Task: estimate the HISS result for interstitial H in amorphous In2O3 (in cells of 150 atoms) (remark: a learned potential made the glass; the activation energy is too high, to judge by measurements on In-Ga-Zn oxides).
Answer: standard deviation across samples of the long-range diffusion barrier starting from the lowest-energy site, charge +1 0.11 eV